Simulation summary

| compound | method | distance to the nearest Hf atom (at the easiest hop's saddle) [Å] | height above the clean surface's outermost atom (at the easiest hop's saddle) [Å] | magnitude of its Hirshfeld spin moment (at the easiest hop's saddle) [μB] |
|---|---|---|---|---|
| single nitrogen atom on the (0001) face of hafnium | DFT (PBEsol) | 2.00 | 0.60 | 0.00 |